With HSE06, we obtain for AgTeI (C2/m) a computed E<sub>gap</sub> of 1.19 eV.